{"compound": "trigonal Ta3Ru3Cu4", "space_group": "P3m1", "method": "MACE-MPA-0 (machine-learned potential)", "elastic stiffness constant C44 [GPa]": 40.83, "Hill-averaged Poisson ratio": 0.362, "longitudinal wave velocity of the polycrystalline aggregate [km s⁻¹]": 4.351, "polycrystalline shear wave velocity [km s⁻¹]": 2.024, "Debye temperature from elastic wave velocities [K]": 277.8}